| compound | symmetry | functional | shear modulus μ [GPa] | modulus of elasticity [GPa] |
|---|---|---|---|---|
| WZrTeO8 | C2, monoclinic | r2SCAN meta-GGA | 46 | 116 |
| AgFeSe2 | Ibam | r2SCAN meta-GGA | 13 | 33 |